[DFT (r2SCAN)] CoNiSi₄(1 0 0) (#59), 3.8 Å thick film: E_vac − EF = 4.68 eV
[DFT (PBEsol)] TaSi₂, (0001) film, ~9 Å thick: E_vac − EF = 4.26 eV